{"compound": "Cu6Zn2Ge", "space_group": "P-1", "method": "r²SCAN", "Cu 3d projected DOS at the Fermi level (states/eV per Cu atom)": 0.076, "Zn 3d projected DOS at the Fermi level (states/eV per Zn atom)": 0.007, "Ge 4s projected DOS at the Fermi level (states/eV per Ge atom)": 0.072, "Ge 4p projected DOS at the Fermi level (states/eV per Ge atom)": 0.33}
{"compound": "Y2Ir4CuP3", "space_group": "P-4m2", "method": "r²SCAN", "electron occupation of the 4d subshell per yttrium atom": 2.2, "occupied Y 4d band center relative to the Fermi level [eV]": -3.41, "electron occupation of the 5d subshell per iridium atom": 8.0, "occupied Ir 5d band center relative to the Fermi level [eV]": -3.84, "electron occupation of the 3d subshell per copper atom": 9.6, "occupied Cu 3d band center relative to the Fermi level [eV]": -3.54}
{"compound": "TlYMgBr6", "space_group": "P-31c", "method": "r²SCAN+rVV10", "mean Bader atomic volume of thallium [Å³]": 32.8, "mean Bader atomic volume of yttrium [Å³]": 14.8, "mean Bader atomic volume of magnesium [Å³]": 6.0, "mean Bader atomic volume of bromine [Å³]": 40.6}
{"compound": "HfZrTa2Sn2", "space_group": "I4mm", "method": "r²SCAN", "density of states at the Fermi level with spin-orbit coupling [per eV per atom]": 0.45}
{"compound": "NpH4I5", "space_group": "P1", "method": "HSE", "computed Eg [eV]": 1.7}
{"compound": "MnFeRu4Ga2", "space_group": "P4/mmm", "method": "r²SCAN", "main component Vzz of the EFG tensor at Mn [×10²¹ V/m²]": 0.26, "asymmetry parameter of the electric field gradient at Mn": 0.74, "absolute value of eQV_zz/h at the manganese nucleus [MHz]": 2.08, "frequency of the uppermost Mn NQR line [MHz]": 0.575, "main component Vzz of the EFG tensor at Fe [×10²¹ V/m²]": 0.26, "asymmetry parameter of the electric field gradient at Fe": 0.90}
{"compound": "Ba2CuF6", "space_group": "Cmce", "method": "r²SCAN", "absolute value of eQV_zz/h at the copper nucleus [MHz]": 88.6, "frequency of the uppermost Cu NQR line [MHz]": 44.4}
{"compound": "Cu2MnCl5", "space_group": "Cm", "method": "r²SCAN+U+rVV10", "average QTAIM charge of Cu [e]": 0.87, "average QTAIM charge of Mn [e]": 1.42, "average QTAIM charge of Cl [e]": -0.63}